At the r2SCAN level, W4GeSi7 (P4/mmm, No. 123) shows an atomic volume of 14 Å³/atom.

At the r2SCAN level, Zn2AlSbS2 (Cmc2_1, No. 36) shows an atomic volume of 22 Å³/atom.

At the PBEsol level, BSb3N (P321, No. 150) shows an atomic volume of 22 Å³/atom.

According to r²SCAN+rVV10, GaGe2AsTe6 (R3, No. 146) has an atomic volume of 30 Å³/atom.